LDA on r²SCAN+rVV10 geometries predicts that a Pca2_1 Hf$_{0.5}$Zr$_{0.5}$O$_2$ (011) slab in vacuum (8 cation layers) (polar axis c, Hf and Zr in alternate planes, at +3% biaxial strain, bare, faces named by its polarization as cut) (remark: not checked against measurements) has an E$_{rel}$ of the parent bulk at equal strain (ref. unstrained bulk m-phase, P21/c) of 147.6 meV per cation.

r²SCAN on r²SCAN+rVV10 geometries gives a nonpolar o-phase (Pbcn) ZrO$_2$ (100) film with 6 layers of metal ions and vacuum on both sides (clean surfaces, biaxial strain ε = -1.5%, indices of the 5.0 × 5.6 × 5.2 Å bulk cell) (remark: not checked against measurements) an E$_{rel}$ of the parent bulk at equal strain (ref. unstrained bulk m-phase, P21/c) of 134.7 meV per cation.

HSE06 on r²SCAN+rVV10 geometries gives a Pca2_1 HfO$_2$ (100) slab in vacuum (6 cation layers) (polar c axis, +1.5% in-plane biaxial strain, unpassivated) (remark: not checked against measurements) an E$_{rel}$ of the parent bulk at equal strain (ref. unstrained bulk m-phase, P21/c) of 91.4 meV per cation.